Calculated properties

[r2SCAN+rVV10 with HSE06 band edges] Re(0001) on LiNbO3(11−20) (lithium niobate structure): electron barrier = 1.24 eV
[r2SCAN+rVV10 with HSE06 band edges] BN(0001) [P63/mmc]/Xe(111) [Fm-3m] interface: valence offset (film less substrate) = 1.34 eV, conduction offset (film less substrate) = -0.111 eV
[r2SCAN+rVV10] Li3P(10-10) [P63/mmc]/Ba2TiO4(001) [P21/c] junction: work of separation = 1.06 J/m², shortest distance across = 1.90 Å, interface dipole = 0.919 eV
[r2SCAN+rVV10] Os(0001) [P63/mmc]/HfB2(0001) [P6/mmm] junction: work of separation = 5.86 J/m², shortest distance across = 2.65 Å, contact potential = 0.663 eV
[r2SCAN+rVV10] CaF2(111) [Fm-3m]/CaO(100) [Fm-3m] junction: work of separation = 0.704 J/m², shortest distance across = 2.32 Å, interface dipole = 0.578 eV
[r2SCAN+rVV10] F-43m GaAs(110) on Amm2 BaTiO3(010): work of separation = 1.14 J/m², shortest distance across = 1.97 Å, interface dipole = 1.65 eV
[r2SCAN+rVV10] Fm-3m Al(111) on P63/mmc SrIn2P2(0001): shortest distance across = 2.72 Å, interface dipole = -0.426 eV
[r2SCAN+rVV10 with HSE06 band edges] W(110) [Im-3m]/AlGaN2(010) [Pmc21] [wurtzite (10-10)] interface, coincidence cell 2 (remark: this method failed a lab check: a barrier's change between two metals on one substrate): electron barrier = 1.83 eV, hole barrier = 2.56 eV